Computed values

Task: estimate the RPBE result for Cu self-diffusion along the coincidence interface of Cu(111) with Ta-terminated trigonal Ta2N(0001) (13:9 coincidence cell, rotation angle 13.9°, Ta2N strained by -1.2% and -1.2%) (remark: the same calculation in r2SCAN missed its lab check; an idealized interface).
Answer: formation energy of the Cu vacancy 0.21 eV and formation energy of the Cu self-interstitial 1.86 eV